Simulation summary

Sr2RuNbO6 in I4/m, +1.6% biaxial strain in the (001) plane, other dimensions held; PBE; magnetic moment per atom: 0.10 Bohr magnetons per atom
Al3 Cu1 S3 Te2 in P6̄2m; PBE; ρ_calc: 3.217 g/cm3; mean nearest-neighbour (NN) spacing: 2.343 Å; a: 8.815 Å; unit-cell edge length c: 3.803 Å; avg. NN distance at the Al site (2 neighbors): 2.263 Å
MgZnO2 in Cmmm; PBE; arithmetic mean of the Voigt and Reuss shear moduli: 35.88 GPa; VRH Young's modulus: 97.37 GPa; ν_VRH: 0.357; isotropic aggregate V_P: 6.400 km s⁻¹; transverse wave speed c_T in a polycrystalline solid: 3.018 km s⁻¹
cubic perovskite CsCaF₃ in Pm3̄m; HSE06; calculated lowest direct bandgap: 9.224 eV